According to DFT-HSE06, CdMg₂S₂Se₄Zn₃ [P1] ((100) in-plane biaxial strain of -3%) has a longest Mg–neighbour distance in the first coordination sphere of 2.558 Å and a (100) out-of-plane strain of 2.231 %.

According to DFT-HSE06, magnesium orthogermanate (Mg₂GeO₄) [Imma] (uniaxial strain ∥ [001]: -1%) has a longest Mg–neighbour distance in the first coordination sphere of 2.123 Å and an average transverse strain of 0.264 %.

According to DFT-r2SCAN, ordered Mg₀.₅Zn₀.₅S [Pna2₁] ((001) in-plane biaxial strain of +1%) has a longest Mg–neighbour distance in the first coordination sphere of 2.465 Å and a (001) out-of-plane strain of -0.783 %.

At the DFT-r2SCAN level, MgHfSiO5 [Cc] (at 4 GPa) shows a longest Mg–neighbour distance in the first coordination sphere of 2.131 Å and a volumetric change of -3.242 %.